Calculations on carbon as an interstitial impurity at the asymmetric 35.4° Σ27 boundary (1 -4 1)∥(-11 -4 5) of bcc molybdenum (site 64 of 67, sorted from most to least stable with an ML potential, 0.79 solute atoms nm⁻²) with RPBE (remark: not checked against measurements) yield a ΔE_seg (reference: solute at its most stable site in bulk Mo, negative = favourable) of -0.26 eV.